HSE06 (relaxed in HSE06) predicts that interstitial Cl in amorphous Ga-Zn oxide (Ga:Zn = 1:1) (at a site where it rests at charge -1 as a chloride ion, with Cl bonded to Zn at 2.27 Å, Zn at 2.59 Å, Zn at 2.73 Å, Fermi level at the conduction band minimum, against ½Cl2) (remark: a learned potential made the glass; not checked against measurements; one site in one model; includes a lasting rearrangement of the glass) has an energy of formation for charge state -1 of -2.14 eV.
B3LYP-D4/C-PCM predicts that SiF₃–NHSi(CH₃)₃ + H2O (aqueous Si–N cleavage, SiCN cluster model) (model with 3 extra explicit waters, reacting associatively in pure water) (remark: this method missed its lab check; rough, as its top isn't a saddle; ωB97M-V's Si-N barriers are far below those from measured etch rates) has a Gibbs energy change at 25 °C on going from the structure at the foot of the ωB97M-V barrier to the one at its top of 33.6 kJ/mol.
RPBE//rev-vdW-DF2 gives adsorbed MoCl₅ on Mo(321) with preadsorbed Al at 5.4 atoms/nm² (in-plane cell area 1.11 nm²) (remark: the same calculation in rev-vdW-DF2 missed its lab check on clean surfaces; it may split as it lands) a binding energy to the surface (negative if bound) of -2.96 eV.
PBEsol ΔSCF on HSE06 geometries gives an O atom (bonded to 3 Hf at 1.97 to 2.09 Å; 3.8 Å from the defect's centre; 3.2 Å into the amorphous HfO2 from the other interface) at an O vacancy (charge +1; spin moment 1 μB; 5.5 Å into the amorphous HfO2 from the interface) in a stack of a-HfO₂/a-SiO₂ stack (remark: atoms' shifts narrowly missed their lab check; one small model of the interface) an O 1s chemical shift due to initial-state effects, relative to the same atom in the defect-free system of 0.33 eV and a final-state (screening) contribution to the O 1s binding energy shift relative to the same atom in the defect-free structure of -0.07 eV.
rev-vdW-DF2 predicts that Al(C₂H₅)₃/NiAl(110) (Al/Ni termination, acac precoverage 1.2 × 10¹⁴ cm⁻²) (1.64 nm² cell, acac: acetylacetonate) (remark: this method missed its lab check on clean surfaces; the clean surface's cell may differ in width) has an adsorption energy penalty vs. the clean surface (positive = weaker binding) of -0.05 eV.
HSE06 on r2SCAN geometries gives an O atom (bonded to 3 In; 3.09 Å from the defect) at interstitial H (charge -1; as H on metal; nearest metals In at 1.9 Å, In at 1.9 Å, In at 2.3 Å, In at 3.0 Å and Zn at 3.6 Å) in amorphous oxide of In and Zn in the atomic ratio 5:1 (remark: such values missed their lab check; a learned potential made the glass; usually not the lowest form at this charge) a ¹⁷O C_Q of 6.14 MHz.
PBEsol predicts that the band of the bend of OH bonded to Al and In (the higher in wavenumber of 2 such; one mode per cell) at the reacting site after the step O-AlCl2* + H2O → O-AlCl(OH)* + HCl (earlier: AlCl3 monomer binds at O-H and loses Cl as HCl) on InGaZnO₄ (amorphous, surface OH: 6.9 nm⁻²) (in-plane cell area of 1.2 nm²) (remark: such values missed their lab check in r2SCAN+rVV10; one small patch, and a learned potential made the glass; the product may have lower forms) has a harmonic wavenumber of 1223 1/cm.
LAK with a full core hole on r2SCAN geometries predicts that an O atom (of a hydroxyl; neighbours Ga at 1.89 Å (which has 4 O), Ga at 1.92 Å (4 O); H at 0.972 Å; 0.97 Å from the defect) at interstitial H (charge +1; as a hydroxyl; nearest metals Ga at 2.4 Å, Ga at 2.5 Å, Ga at 2.9 Å, Ga at 3.1 Å and Zn at 3.3 Å) in amorphous oxide of Ga and Zn in the atomic ratio 5:1 (broadening width 1 eV, energies corrected to reproduce the experimental peak in ZnO) (remark: such values missed their lab check; a learned potential made the glass) has an oxygen K-edge XAS onset (0.25 Mb cross-section threshold) of 534.61 eV, an O K-edge absorption centroid position in the 528–548 eV window of 539.64 eV, an energy position of peak 1 of 3 in the O K-edge X-ray absorption near-edge structure of 536.4 eV, an absorption peak position E_peak at the O K edge (peak 2 of 3) of 539.0 eV and an E_peak (O K-edge absorption, peak 3 of 3) of 546.0 eV.
r2SCAN gives interstitial H in amorphous Al-Sn-Zn oxide (Al:Sn:Zn = 1:2:4) (charge -1, as a hydroxyl whose O is bonded to Al at 1.92 Å, Zn at 1.97 Å, with the next O 1.66 Å from H) (remark: a learned potential made the glass; this method's wavenumbers just missed their lab check) a harmonic ν(O-H) of 3291 1/cm, an interatomic distance of the O–H bond of 0.983 Å and a QB(H) of 0.60 e.
HSE06 gives a H interstitial defect complexed with Sn substituting for Si in alpha-quartz SiO₂ (spin-polarized, total moment 0 μB at charge state +1 and 1 μB at charge state 0) a total mass-weighted distortion ΔQ (+1/0) of 8.11 amu^½ Å and a maximum atomic displacement between charge states +1 and 0 of 0.59 Å.
HSE06 predicts that Ca on Si's site in Si2CN4 (Aea2) has a nearest-neighbour Ca–N distance, charge state -1 of 2.26 Å, a calcium displacement from the lattice site in the -1 charge state of 1.07 Å, a nearest-neighbour Ca–N distance, charge state -2 of 2.25 Å and a calcium displacement from the lattice site in the -2 charge state of 0.82 Å.
PBEsol on HSE06 geometries predicts that a Si vacancy complexed with an O vacancy in ZrSiO₄ (#141) (charge -3, spin 1/2, about Cs symmetry, nucleus: Zr with 7 O at 2.14 to 2.30 Å, with the most spin) (remark: hardly checked against measurements for such a metal; the orbital term is left out, and may be large; the isotropic part lacks core polarization) has a ⁹¹Zr anisotropic hyperfine coupling constant b (A∥ = a + 2b) of -19.9 MHz.
RPBE//rev-vdW-DF2 gives the reaction AlH(CH3)2* → Al(CH3)2* + H* on Al/Ir-terminated IrAl(110) precovered with 9.8 F per nm² (1.02 nm² cell) (remark: the layer has a lower arrangement that the search missed; the saddle has no imaginary mode on a rigid slab; the surface itself rearranges; the layer rearranges into a higher form than its reference, and a lower one may exist; the search may have missed a lower arrangement of the layer; may include a further rebuilding of the surface) a transition-state energy referenced to the vapour-phase reactant of -2.73 eV.
r2SCAN molecular dynamics predicts that the recoil ejection of F from the surface of GaN(0001), with three F for every four top Ga atoms (kick along the outward normal to the F atom, which has 1 F-Ga bond to the surface and is outermost, 1.05 nm² cell at 0 K) (remark: not checked against measurements) has an estimated outward translational energy of the desorbed F atom after a recoil of 5.735 eV of 0.00 eV, an estimated outward translational energy of the desorbed F atom after a recoil of 6.05 eV of 0.31 eV and an estimated outward translational energy of the desorbed F atom after a recoil of 8.076 eV of 2.32 eV.
HSE06 gives Pt substituting for Ga in ordered Ga₀.₇₅Al₀.₂₅P (#215) (alloy with an ordered atomic arrangement) a highest thermodynamically stable charge state of 1 e.
PBEsol ΔSCF on r2SCAN+rVV10 geometries predicts that a Ta atom (bonded to 5 Cl, and to O of the surface) of intact adsorbed TaCl5 on clean anatase TiO₂(101) surface (coverage 0.86 × 10¹⁴ cm⁻²) (remark: not checked against measurements; less sure for a transition metal in a compound) has a Ta 4f7/2 CLS relative to Ta coordinated to 5 Cl in an isolated TaCl₅ molecule of -1.67 eV.
RPBE on rescaled rev-vdW-DF2 geometries gives Mg in place of one Co atom in the top plane of the Co/Si-terminated CoSi2(110) surface (Mg relaxes off the site) (remark: the same calculation in rev-vdW-DF2 missed its lab check on pure metals) an E_f(Mg_Co) vs. solid Mg and FM bulk Co of 0.76 eV and an energy change on moving the impurity to this site from an equivalent site 3.8 Å below the surface of -2.35 eV.
r2SCAN predicts that an extra Ag atom in organosilicate glass (SiCOH) with one methyl group to each Si (charge -1, mean over cells' lowest sites) (remark: this method missed its lab check; the glass is a bond-switching model) has a shortest interatomic distance from Ag of 1.82 Å.
r2SCAN+rVV10 on rev-vdW-DF2 geometries predicts that an ordered monolayer of the alcohol C10H5F17O (R-OH → RO* + H*, R = 1H,1H,2H,2H-perfluorodecyl, H* on a surface anion) on bare tetragonal SrTiO3(001), SrO-ended (coverage 3.3 molecules nm⁻², 1 per surface cell) (remark: not checked against measurements) has a SAM formation energy per molecule vs the unfunctionalized surface and gas-phase precursor (negative if exothermic) of -2.26 eV.
RPBE//rev-vdW-DF2 gives the surface reaction CHCHCC* → C₂H₂* + C2* on η2 CuAl(001) (Al/Cu termination, b < c < a setting) (remark: not checked against measurements) a reaction energy relative to isolated adsorbed species, without coadsorbate interactions of 0.51 eV.
r2SCAN on HSE06 geometries gives C substituting for O complexed with C substituting for O in ferroelectric orthorhombic HfO₂ (charge -1, spin 1/2, on the O site with 4 Hf at a mean 2.18 Å and the O site with 4 Hf at a mean 2.18 Å, about C1 symmetry, nucleus: Hf with 6 O at 2.03 to 2.86 Å and 2 C at 2.16 to 2.19 Å, 2.19 Å from the atom with the most spin) (remark: the electron may be partly the host's own) an integrated spin magnetization in the atom's Voronoi volume of 0.005 electrons.
HSE06+D3(BJ) predicts that an O dangling bond (backed by one Al) with added H near the interface of amorphous Al2O3 on monolayer WSe2 (1.0 Å into the amorphous Al2O3 from interface 2) (remark: one site in one model; shallow levels aren't counted; a lower structure may be missing) has a lowest-energy charge state throughout the monolayer WSe₂ gap of 0.00 e.
r2SCAN molecular dynamics gives the recoil ejection of SiF from the surface of NH₂/NH-terminated a-Si₃N₄, reconstructed, then dosed with HF at 0.9 nm⁻² (17.08 eV recoil of SiF as a whole along the outward surface normal, 3 Si-N bonds to the surface, Si 2.60 Å below the highest atom, 1.16 nm² cell, 0 K, single trajectory, departing fragment = kicked atoms plus any ligands still attached, minus any atoms that broke away) (remark: a learned potential made the glass) a departing fragment's kinetic energy normal to the surface at 6.48 fs of 14.60 eV, a departing fragment's kinetic energy normal to the surface at 13.16 fs of 10.63 eV, a departing fragment's kinetic energy normal to the surface at 21.65 fs of 6.59 eV, a departing fragment's kinetic energy normal to the surface at 33.05 fs of 3.14 eV, a departing fragment's kinetic energy normal to the surface at 49.48 fs of 2.26 eV and a departing fragment's kinetic energy normal to the surface at 67.75 fs of 1.31 eV.
r2SCAN on HSE06 geometries gives As on Ga's site in beta-Ga2O3 (C2/m) (charge +1, spin 1/2, on the Ga site with 4 O at a mean 1.84 Å, about Cs symmetry, nucleus: Ga with 6 O at 1.92 to 2.11 Å, 3.54 Å from the atom with the most spin, mean of 2 alike) (remark: this charge is never the stable one) an e²qQ/h for ⁶⁹Ga of 17.9 MHz and an integrated spin magnetization in the atom's Voronoi volume of 0.006 electrons.
PBEsol (partly with r2SCAN force constants) + T-matrix and Boltzmann transport gives Cl on Sb's site in AlSb (F-43m) (neutral, Cl relaxed off the site, like an interstitial beside a vacancy) (remark: the same calculation in r2SCAN missed its lab check; rough, as a distortion around the defect is nearly unstable) a defect concentration for a 10% reduction in lattice thermal conductivity at 300 K of 2.5e+18 per cm³ and a defect concentration for a 50% reduction in lattice thermal conductivity at 300 K of 3.5e+19 per cm³.
r2SCAN predicts that N substituting for O complexed with In substituting for Sn in α-SnO (charge -1, Cs symmetry, local vibrational mode: the 2nd highest of 2, mainly a stretch of Sn-N) (remark: may lie within the host's longitudinal optical band) has a fraction of the mode's kinetic energy localized on the defect's N atom of 0.67 and an angle of the mode eigenvector to the crystallographic c axis at the defect's nitrogen atom of 67 °.
HSE06 on r2SCAN+rVV10 geometries gives h-BN-like GaN with 16.7% In substitution on the cation sublattice, layers constrained to be planar (in-plane lattice fixed to that of wurtzite (0001) at 0% biaxial strain, one Ga₄₀In₈N₄₈ special quasirandom structure) (remark: not checked against measurements) a valence band maximum relative to that of the wurtzite film, aligned at the anions of 0.00 eV and a ΔEc (conduction-band edge minus that of the wurtzite film, anion-referenced) of 0.18 eV.
PBEsol predicts that bulk diffusion of H in Al (remark: the same calculation in r2SCAN missed its lab check) has an excess energy of H on a substitutional site over the most favorable H configuration there of 0.42 eV and a relative energy of interstitial H, referenced to the most stable H state there of 0.00 eV.
RPBE on rescaled r2SCAN geometries gives F hopping between interstitial positions in ruthenium oxide RuO₂ (#136) (remark: not checked against measurements; run without spin, though r2SCAN would give the crystal moments; an unconverged hop may be higher; a lower path may have been missed) an activation barrier for 3D migration neglecting zero-point vibrational energy of 0.76 eV and an energy barrier to diffusion in 3D with zero-point vibrational energy from r2SCAN of 0.74 eV.
PW6B95-D3(BJ)//ωB97X-D3(BJ) gives InHF₂ + H₂ → InH₂F + HF (gas-phase protonolysis) (remark: the same calculation in ωB97M-V missed its lab check on activation energies) an enthalpic barrier at 298 K from infinitely separated reactants along the singlet reaction path of 79.2 kJ/mol.
RPBE//rev-vdW-DF2 gives the step cyclo[CH(SiH)CHCHCHCH]* → (C5H5)* + SiH* on Mo/Si-terminated tetragonal MoSi₂(110) (remark: not checked against measurements) a reaction energy relative to isolated adsorbed species, without coadsorbate interactions of 0.00 eV.
HSE06 on r2SCAN geometries gives an O atom (neighbours Ga at 1.88 Å (which has 5 O), In at 2.07 Å (5 O), In at 2.22 Å (6 O); 3.53 Å from the defect) at an O vacancy (charge +2; the missing O was bonded to 2 In and 1 Ga; nearest metals Ga at 2.6 Å, In at 2.6 Å, In at 2.8 Å, In at 3.2 Å and In at 3.4 Å) in amorphous oxide of In and Ga in the atomic ratio 2:1 (remark: such values missed their lab check; a learned potential made the glass; includes a lasting rearrangement of the glass) a ¹⁷O C_Q of 5.07 MHz and a quadrupolar asymmetry of 0.49.